DFT results

AgBeO4V [I-4], neutral Ag vacancy, 35-atom supercell, elemental reference states
functional: r²SCAN
defect formation energy: 1.31 eV

MnAlGe [I4mm]
functional: SevenNet-0 (machine-learned potential)
Voigt–Reuss–Hill shear modulus: 42.20 GPa
Young's modulus (Voigt–Reuss–Hill average): 114.2 GPa
elastic stiffness constant C11: 143.2 GPa
elastic stiffness constant C12: 116.5 GPa
elastic stiffness constant C13: 100.4 GPa
elastic stiffness constant C33: 279.6 GPa

Mg3Zn4S7 [Cm], neutral S vacancy (site 7 of 7), 42-atom cell, from the pure elements
functional: PET-MAD-S 1.6 (machine-learned potential)
defect formation energy: 4.26 eV

AsGa3P2(1 0 0) surface [C2/m], 11.8 Å thick
functional: HISS+SOC
remark: doubtful: it includes the strain energy of another functional's geometry
γ_surf: 0.85 J/m2

CdZn4Se3Te2 [Imm2], (010) surface, 8.4 Å film
functional: vdW-DF-C09
valence band maximum below the vacuum level: 5.20 eV

Al3In3N7Sc [Cm]
functional: MACE-MPA-0 (machine-learned potential)
ΔHf: -0.78 eV/atom

2H-BaNiO3 [P63/mmc], Re substituting for Ni, 1 in 6
functional: HISS
computed widest DOS gap near the Fermi level EF: 2.116 eV
computed electronic gap between occupied and empty levels: 0.000 eV
total magnetic moment per cell: 3 μB
maximum local spin moment: 1.456 μB

Co3IrNb2 [P63/mmc], neutral Nb vacancy, supercell of 36 atoms
functional: OFR2
remark: doubtful
spin polarization near the Fermi level: -9.05 %
maximum local spin moment: 0.896 μB

Ca3La3Pd4 [C2], neutral La vacancy (site 1 of 2), 30-atom cell, from the pure elements
functional: r²SCAN
defect formation energy: 2.39 eV

As2S6Sn3 [P-3]
functional: GGA-PBEsol
average volume per atom: 24.6 Å^3/atom

GaIrMgTi(1 1 0) surface [F-43m], 6.6 Å thick
functional: r2SCAN+D3(BJ)+SOC
E_vac − EF: 4.11 eV

AgAsLiMnTe4 [I-4]
functional: r2SCAN+SOC
net magnetization: 0.51 μ_B/atom